DFT results

CH3CH2CH3* on Al-terminated NiAl(100) by optB88-vdW//rev-vdW-DF2 (remark: the same calculation in rev-vdW-DF2 missed its lab check on binding energies) -> harmonic-oscillator adsorption free energy at 10 Pa, 200 °C 0.71 eV, harmonic-oscillator adsorption free energy at 10 Pa, 300 °C 0.92 eV, harmonic-oscillator adsorption free energy at 10 Pa, 400 °C 1.12 eV